Computed values

r²SCAN+rVV10 gives the reaction [C4H12NSi]* + Ru(C6H6)(chd) → [C4H12NSi]Ru(C6H6)* + chd (Ru(C6H6)(chd) = (benzene)(1,3-cyclohexadiene)ruthenium) at a full inhibitor layer of bis(dimethylamino)dimethylsilane (bound by SiMe2(NMe2)2 + H* → SiC4H12N* + C2H7N; 2.1 per nm²), less one molecule per cell, on amorphous SiO2 with 4.1 OH per nm² (1.45 nm² cell) (remark: a spectator ligand has slipped on or left its metal; an unconfirmed saddle; one patch of a glass that a learned potential made; the reference layer relaxed to a lower form; the slab has a lower form) a Bader atomic charge of the N atom taking part in the reaction, at the transition state of -1.42 e and a Bader atomic charge of the Ru atom taking part in the reaction, at the transition state of 0.60 e.